First-principles data

Task: estimate the DFT (PBE) result for the neutral F self-interstitial in rhombohedral GaF3 (32-atom cell, F-rich) (remark: doubtful: it includes the strain energy of another functional's geometry).
Answer: E_f 1.94 eV